DFT results

## monoclinic HfO2(-111) hydroxylated to 2.3 OH/nm² at terminal sites and 2.3 OH/nm² at bridging sites, MoCl5 adsorbed, simulation cell cross-section 1.31 nm²
transition-state theory on optB88-vdW//r2SCAN+rVV10 results
remark: not checked against measurements; includes a rearrangement of the surface
Arrhenius activation energy of molecular desorption (250 °C): 2.86 eV
log10 of the rate constant of molecular desorption in s⁻¹ (150 °C): -16.7
log10 of the rate constant of molecular desorption in s⁻¹ (250 °C): -10.1
log10 of the rate constant of molecular desorption in s⁻¹ (350 °C): -5.7
log10 of the rate constant of molecular desorption in s⁻¹ (450 °C): -2.6

## clean TiN(100) surface, reaction RuCpEt(CO)2 → Ru(C5H5)(CO)2* + Et* (RuCpEt(CO)2 = dicarbonyl(cyclopentadienyl)(ethyl)ruthenium) at a full inhibitor layer of acetylacetone (enol) (bound by Hacac → C5H7O2* + ½ H2; 3.4 per nm²), 1.78 nm² periodic slab, gas held at 10 Pa
transition-state theory on r2SCAN+rVV10 results
remark: not checked against measurements; from a constrained structure, not a true saddle; its electronic state is in doubt; the final products' energy is unknown; with estimated vibrations
log10 of the net rate per site in s⁻¹, ignoring competing reactions (150 °C): -52.1
log10 of the net rate per site in s⁻¹, ignoring competing reactions (250 °C): -42.3
log10 of the net rate per site in s⁻¹, ignoring competing reactions (350 °C): -35.5

## methylated amorphous SiO2 (a model of SiOCH), with 2.8 Si-CH3 and 1.4 OH per nm², carrying the product of O-H* + Mo(cht)(CO)3 → O-Mo(CO)3(cht·H)*, reaction Mo(CO)3(cht·H)* + H2 → Mo(CO)2(cht·H)(H2)* + CO, 1.45 nm² cell
ωB97M-V//r2SCAN+rVV10 results
remark: not checked against measurements; one patch of a glass that a learned potential made; the precursor's own reaction is doubtful; the slab may have a lower form
reaction energy (from the separated reactants to the adsorbed products): 0.49 eV
reaction energy (from the separated reactants to the separated products): 0.72 eV
desorption energy of the gaseous product: 0.23 eV